WC gives MnFeCu2Te4 [P-42m] (remark: not the ground state) a mean density of states in a window of roughly ±0.4 eV centred on E_F of 0.689 states/eV per atom, a spin polarization P close to the Fermi level of -2.46 % and a maximum spin magnetic moment on a single atom of 3.468 μB.
PET-MAD-S 1.6 (machine-learned potential) gives Mg at the Sn position (Mg_{Sn}) in La3Sn4Bi [I4/mcm] (1 in 16) a substitution energy E_sub of 0.5 eV.
HSE06 hybrid DFT gives As substituting for N in Ga4Al2N3P3 [R3] (1 in 6) a computed largest energy gap near the Fermi level of 0.352 eV and a computed E_gap (HOMO-LUMO) of 0.352 eV.
r2SCAN meta-GGA gives Ge at the As position (Ge_{As}) in Li3YAs2 [C2/m] (1 in 8) an a-axis lattice constant of 7.329 Å, a lattice parameter b of 4.237 Å, a unit-cell parameter c of 6.772 Å, an average of the 10 shortest interatomic distances from the doping site of 2.810 Å and a per-atom volume change ΔV/V_0 of 0.322 %.
DFT (PBEsol) predicts that a neutral La vacancy in BaLa2RuO6 [R-3] (40-atom cell, from the pure elements) has a formation energy E_f of 5.6 eV.
AM05 gives Pb at the Sb position (Pb_{Sb}) in Zr6RhSb2 [P31m] (1 in 6) a mean density of states in a window of roughly ±0.4 eV centred on E_F of 0.893 states/eV per atom.
r2SCAN meta-GGA gives Mn substituting for Ru (6-fold site) in Sc4Ru7Ge6 [Im-3m] (1 in 14) an a-axis lattice constant of 8.123 Å, an average of the 6 shortest interatomic distances from the doping site of 2.537 Å and a per-atom volume change ΔV/V_0 of 0.491 %.
DFT (PBEsol) predicts that Hf2TiSiC4 [P3m1] has an elastic tensor component C33 of 244.5 GPa, an elastic tensor component C44 of 33.78 GPa, a polycrystalline Poisson's ratio ν (Hill average) of 0.370, an aggregate compressional wave velocity V_P of 5.600 km s⁻¹, a polycrystalline shear wave velocity of 2.547 km s⁻¹ and a θ_D from elastic constants of 358.1 K.
HSE06 hybrid DFT predicts that Hg3Zn2Te5 [Imm2] has a volume per atom of 33 Å^3/atom.
HSE06 hybrid DFT predicts that MgPtIn (110) [F-43m] (8.9 Å film) (remark: doubtful: it includes the strain energy of another functional's geometry) has a surface formation energy of 0.9 J m-2.
DFT-LDA predicts that Pd4Cu5 (001) [Immm] (10.6 Å film) has a mean density of states in a window of roughly ±0.2 eV centred on E_F of 0.596 states/eV per atom.
PET-OMAD-S (machine-learned potential) gives a neutral vacancy on the Si sublattice (V_{Si}) in Mg2IrSi2 [P4/mbm] (40-atom cell, from the pure elements) a formation energy E_f of 2.1 eV.